Simulation summary

DFT (r2SCAN) run on Fe9ScY2 [R-3m, #166] finished: average DOS within approximately ±0.4 eV of the Fermi level = 0.830 states/eV per atom, spin polarisation of the electronic states near the Fermi level = -62.74 %, largest local spin magnetic moment μ_spin = 2.632 μB
r2SCAN+D3(BJ)+SOC run on β-oxygen (O), (0001) in-plane biaxial strain of +2% finished: magnetic moment = 1.00 μB/atom
EAM (force field) run on Fe2NiPd [P4/mmm, #123] finished: softest optical mode frequency at q = 0 (negative if unstable) = 139.8 cm^-1
MS1 run on BaHf2O6Pb [Fm-3m, #225] finished: V/N = 14.3 Å³ per atom
hybrid DFT (HSE06) run on AgAl4IrNi2 [I4mm, #107] finished: heat of formation = -0.59 eV/atom
PET-MAD-S 1.6 (machine-learned potential) run on AlAsB3P3 [Pmm2, #25] finished: modulus of rigidity (Hill average) = 96.73 GPa, Hill-averaged Young's modulus = 232.9 GPa, Poisson's ratio (Voigt–Reuss–Hill average) = 0.204, HV (empirical estimate) = 14.61 GPa, longitudinal wave speed cL in a polycrystal = 8.789 km s⁻¹, isotropic aggregate VS = 5.362 km s⁻¹
PET-OMat-S (machine-learned potential) run on S3Se2TeZn6 [R3m, #160] finished: heat of formation = -0.69 eV/atom
SevenNet-0 (machine-learned potential) run on ordered SrZr0.5Hf0.5O3 [P2_1/c, #14] finished: V/N = 14.1 Å³ per atom